DFT results

[r2SCAN+U] lithium iron chromium oxide LiFe₂Cr₃O₈ [R3m]: largest local moment = 3.91 Bohr magnetons, μ_0M = 0.00 T, ferromagnetic stabilization energy relative to the lowest competing magnetic order = -108 meV per magnetic atom; vs measured: Li0.5FeCr1.5O4 (alloy, spinel): saturation moment per atom 0.0786 μB
[r2SCAN+U] lithium iron aluminum oxide Li₄Fe₃AlO₈ [R3̄m]: largest local moment = 3.99 Bohr magnetons, μ_0M = 0.00 T, ferromagnetic stabilization energy relative to the lowest competing magnetic order = -7.2 meV per magnetic atom